Simulation summary

formula	space group	case	theory	remark	result
orthorhombic lanthanum titanium trioxide	-	bismuth substitutional on titanium, 1 in every 8 substituted	BEEF-vdW	-	density of states within about 0.4 eV of the Fermi level 0.548 states/eV per atom
monoclinic Ge₁₀SiC	No. 8	neutral silicon interstitial, supercell of 36 atoms	hybrid DFT (HSE06)	-	density of states within about 0.4 eV of the Fermi level 0.023 states/eV per atom
monoclinic intermetallic Sc₈ZnPt₁₅	No. 5	-	rev-vdW-DF2	-	density of states within about 0.4 eV of the Fermi level 0.281 states/eV per atom
rhombohedral Y₈NSe₃S₃	No. 166	neutral selenium-site vacancy, supercell of 30 atoms	r2SCAN+SOC	-	density of states within about 0.4 eV of the Fermi level 0.386 states/eV per atom
hexagonal strontium calcium antimonide (Sr₃Ca₂Sb₃)	No. 193	neutral strontium-on-calcium antisite defect, supercell of 32 atoms	hybrid DFT (HSE06)	-	density of states within about 0.4 eV of the Fermi level 0.239 states/eV per atom
tetragonal zirconium niobium carbide (Zr₄NbC₅)	No. 139	tungsten substitutional on niobium, 1 in every 5 substituted	DFT (PBEsol)	-	density of states within about 0.4 eV of the Fermi level 0.243 states/eV per atom
triclinic intermetallic Li₂Ni₁₃Au₅	No. 1	closely spaced impurity pair	DFT (PBEsol)	-	density of states within about 0.4 eV of the Fermi level 1.332 states/eV per atom; spin polarisation near the Fermi level -49.02 %; net spin moment of the cell 6.065 μB; largest spin moment on one atom 0.490 μB; interaction energy of the pair (negative for attraction) 0.035 eV
triclinic calcium hafnium aluminum nitride (CaHf₅Al₂N₂)	No. 1	closely spaced impurity pair	mBEEF	-	density of states within about 0.4 eV of the Fermi level 0.518 states/eV per atom
trigonal ytterbium cadmium germanide (YbCdGe)	No. 157	mercury substitutional on cadmium, 1 in every 9 substituted	SG4	doubtful	density of states within about 0.4 eV of the Fermi level 0.176 states/eV per atom
monoclinic intermetallic Ni₂CuAl₃	No. 11	neutral oxygen at an interstitial site, supercell of 24 atoms	DFT (PBEsol)	-	density of states within about 0.4 eV of the Fermi level 0.297 states/eV per atom
trigonal ordered Sr₀.₅Ca₀.₅AuSn	No. 164	barium substitutional on strontium, 1 in every 6 substituted	hybrid DFT (HSE06)	doubtful	density of states within about 0.4 eV of the Fermi level 0.304 states/eV per atom
orthorhombic intermetallic Ti₅VRh₆	No. 71	-	DFT (r2SCAN)	-	density of states within about 0.4 eV of the Fermi level 0.701 states/eV per atom
rhombohedral magnesium gallium nitride (Mg₆Ga₅N)	No. 167	neutral magnesium interstitial, supercell of 24 atoms	DFT (PBEsol)	-	density of states within about 0.4 eV of the Fermi level 0.314 states/eV per atom
rhombohedral ordered CaMg₁.₅Zn₀.₅	No. 166	-	r2SCAN+D3(BJ)	-	density of states within about 0.4 eV of the Fermi level 0.599 states/eV per atom
hexagonal intermetallic HfPtGa	No. 190	tin substitutional on gallium, 1 in every 12 substituted	r2SCAN+SOC	-	density of states within about 0.4 eV of the Fermi level 0.261 states/eV per atom
cubic copper silicide (Cu₇Si)	No. 225	arsenic substitutional on silicon, 1 in every 4 substituted	hybrid DFT (HSE06)	-	density of states within about 0.4 eV of the Fermi level 0.195 states/eV per atom